TiN(111), with a full layer of NH in the places of the next N, reaction MoF6 → MoF5* + F*, 0.93 nm² cell
functional: optB88-vdW//r2SCAN+rVV10
remark: r2SCAN+rVV10 missed its lab check on barriers; a structure isn't fully relaxed
transition-state level, with the zero of energy at the separated reactants: -0.66 eV

bare W(110) surface, reaction Mo(PhEt)2 → C16H19Mo* + H* (by C-H scission; Mo(PhEt)2 = bis(ethylbenzene)molybdenum) at a full inhibitor layer of aniline (bound by aniline → C6H6N* + ½ H2; 2.7 per nm²), A = 1.48 nm² per cell
functional: optB88-vdW//r2SCAN+rVV10
remark: not checked against measurements; a structure isn't fully relaxed
transition-state level, with the zero of energy at the separated reactants: 0.28 eV
transition-state energy difference between the inhibited and uninhibited surfaces (inhibited − uninhibited, each at its best site): 3.17 eV
adsorbed-product state energy with respect to the isolated reactants: -0.70 eV